Simulation summary

Task: estimate the r²SCAN+D3(BJ) result for PdPtGe2S8 [C2/m].
Answer: formation energy referenced to the P2/m phases of PdGeS$_4$ and PtGeS$_4$ -0.081 meV per atom